Simulation summary

compound & case & method & remark & C_Q(¹⁷O) [MHz] & quadrupolar asymmetry parameter η$_{Q}$ \\
\hline
amorphous InGaZnO4 & O atom (bonded to 2 In, 1 Ga and 1 Zn; to 1 In, 1 Ga and 1 Zn without the defect; 2.45 Å from the defect) at an O vacancy (charge +2; the missing O was bonded to 3 In and 1 Zn; nearest metals In at 2.2 Å, In at 2.4 Å, Zn at 2.5 Å, In at 2.5 Å and Zn at 3.1 Å) & r2SCAN & such values missed their lab check; a learned potential made the glass & -2.18 & 0.74 \\